According to rev-vdW-DF2, L12 YPd₃ (space group Pm-3m) has a calculated bandgap of 0.0 eV. Measurements on YPd3 (Pm-3m) find a band gap of 0 eV (a metal, no gap).
According to DD-r2SCANH, Na₅CoSeO₂ (space group P4/mmm) has a max. atomic spin moment m_s of 1.959 Bohr magnetons.
According to EAM (force field), Ti₄WCu₃ (space group P4/mmm) has a stiffness matrix element C44 of 87.41 GPa, a Voigt-Reuss-Hill Poisson ratio ν_VRH of 0.328, a v_L (polycrystal) of 5.147 km/s, a polycrystalline transverse sound velocity of 2.607 km/s and a Θ_D (elastic) of 350.6 K.
At the BEEF-vdW level, InBN₂ (space group P-6m2) (remark: doubtful: it relaxed to a cell whose proportions differ from the given one's by over 8%) shows a lowest zone-center optical phonon frequency (negative if imaginary) of -267.1 1/cm.
According to PBEsol, Ba₃Mn₂S₆ (space group I4/mmm) (NSP calculation) has a lattice parameter along the a axis of 4.462 Å, a lattice constant c of 24.79 Å, a crystallographic density D_x of 4.807 g/cm3 and an avg. NN distance r_NN of 2.482 Å.
At the WC level, Ca2CuGa3Al4 (space group P-4m2) shows an electronic DOS in a window of about ±0.2 eV centered on the Fermi energy of 0.225 states/eV per atom.
According to rVV10, Ru3Ge (space group Pm-3m) (remark: doubtful; without LO-TO splitting) has a maximum zone-center phonon frequency (no LO-TO splitting) of 198 1/cm.
According to r2SCAN, PtF2 (space group P42/mnm) (remark: doubtful: a missing or small moment may come from starting with too little spin, or none) has a mean atomic volume of 14 Å^3/atom.
At the optPBE-vdW level, AuCuS (space group Cmcm) shows a mean atomic volume of 19 Å^3/atom.
According to PET-MAD-S 1.6 (machine-learned potential), Ti₈Pb (space group I4/mmm) (remark: without LO-TO splitting) has a maximum zone-center phonon frequency (no LO-TO splitting) of 243 1/cm.
At the WC level, Co₂RuNi₂Al₅ (space group P4mm) shows an electronic DOS in a window of about ±0.2 eV centered on the Fermi energy of 0.448 states/eV per atom, a spin polarisation in the vicinity of the Fermi level of 7.44 % and a max. atomic spin moment m_s of 0.340 Bohr magnetons.
According to EAM (force field), TaW₂Ti₄Cu₂ (space group C2/m) (remark: doubtful: it relaxed to a cell whose proportions differ from the given one's by over 8%) has a mean atomic volume of 16 Å^3/atom.
According to r2SCAN+SOC, Zr2Te (space group Cmcm) (+3% biaxial strain in the (010) plane, other dimensions held) has an electronic DOS in a window of about ±0.2 eV centered on the Fermi energy of 0.631 states/eV per atom.
At the PBEsol level, V₆NiGa (space group Pm-3) (lattice parameters set to Mo₆NiGa values) shows an electronic DOS in a window of about ±0.2 eV centered on the Fermi energy of 1.664 states/eV per atom, a spin polarisation in the vicinity of the Fermi level of 16.03 % and a max. atomic spin moment m_s of 0.246 Bohr magnetons.
According to PET-OMat-S (machine-learned potential), W₃Ni (space group Pm-3n) has a mean atomic volume of 15 Å^3/atom.
At the MS2 level, CrIr (space group P4/mmm) shows an electronic DOS in a window of about ±0.2 eV centered on the Fermi energy of 0.767 states/eV per atom and an average Fermi velocity of 4.817 10⁵ m/s.
According to r2SCAN, La₂NiAgGe₄ (space group Amm2) has a calculated bandgap of 0.0 eV.
According to PBEsol+D3, Al₂Sn₂O₇ (space group C2/c) has a calculated minimum direct energy gap of 2.110 eV.
According to PBEsol, HgZn3Se4 (space group I-42m) (remark: doubtful) has a relative permittivity ε_r (electronic contribution, averaged over directions) of 9.423 and a zero-frequency electronic refractive index (directional average) of 3.070.
According to MACE-MPA-0 (machine-learned potential), Li₂ZnSiO₄ (space group C2/m) has a mean atomic volume of 9 Å^3/atom.
At the PBEsol level, Ge2SiN4 (space group Fd-3m) (-2.25% biaxial strain in the (001) plane) shows a mean atomic volume of 9 Å^3/atom.
According to HSE06, fcc Ir (space group Fm-3m) (+3% shear strain between [110] and [001]) has a calculated bandgap of 0.0 eV. Experimentally, unstrained Ir (fcc, Fm-3m) has a band gap of 0 eV (a metal, no gap).
At the PET-OMat-S (machine-learned potential) level, CuRhAl₄ (space group Cmmm) (remark: without LO-TO splitting) shows a maximum zone-center phonon frequency (no LO-TO splitting) of 414 1/cm.
According to r2SCAN, SrCa₃Hf₄Sb₈ (space group R-3m) (6 GPa) has a relative volume variation of -8.226 %.
According to HSE06+D3, C₂ClNO (space group P-1) (1 GPa) has a calculated bandgap of 5.0 eV.
At the r2SCAN+D3(BJ) level, CuS₂C₂O₆Cl₆ (space group P-1) shows a formation energy of -0.7 eV/atom.
At the PBEsol level, Ba₂TaNbO₇ (space group Amm2) (lattice parameters set to Sr₂TaNbO₇ values) shows a calculated bandgap of 2.5 eV.
At the DD-RSH-CAM level, C₆H₈Cl₄Hg₂N₂ (space group P-1) shows a calculated bandgap of 5.8 eV.
At the PET-OMat-S (machine-learned potential) level, MgZr3C2 (space group P63/mmc) shows a formation energy of -0.7 eV/atom.
At the PBEsol level, Fe₂PtAu₃Ir₂ (space group Pmmm) ((010) in-plane biaxial strain of +1.6%, no out-of-plane cell relaxation) shows a net spin moment of 1.1 μ_B/atom.
According to PBEsol, Hf₂TlC MAX phase has a mean atomic volume of 17 Å^3/atom.
At the MACE-MPA-0+D3(BJ) (machine-learned potential) level, Cs₂NpI₆ (space group Fm-3m) shows a mean atomic volume of 45 Å^3/atom.